Calculations on the (F(O) + Sc(Zr)) complex in baddeleyite (zirconium(IV) oxide) (ground-state configuration in each charge state) with hybrid DFT (HSE06) (remark: not checked against measurements) yield an algebraically smallest eigenvalue of Pij, the elastic dipole tensor, in the 0 charge state (positive if the crystal expands) of -3.0 eV, a middle principal value of the elastic dipole tensor Pij at q = 0 (positive = expands the crystal) of -0.1 eV and a highest principal component of the elastic dipole tensor, P_max (charge state 0, positive for expansion of the host) of 1.4 eV.